r2SCAN+rVV10 gives the etch step (*O)3SiF + ClF3(g) → (*O)2SiF2 + *OClF2 (ClF3 breaking the Si-O back bond) on amorphous SiO2 with an areal fluorine density of 4.1 atoms/nm² (Si site, starting coordination 1 F (1.56 Å) + 3 O (1.61, 1.62, 1.64 Å), rupture of the 1.64 Å bond, lateral cell area 1.45 nm²) (remark: one edge is a state of the slab's back; one patch of a glass that a learned potential made; one site of one small amorphous model; the surface is metastable, as it has a lower form) a highest occupied level of the slab (before the step, relative to vacuum) of -8.84 eV and a lowest unoccupied level of the slab (before the step, relative to vacuum) of -2.35 eV.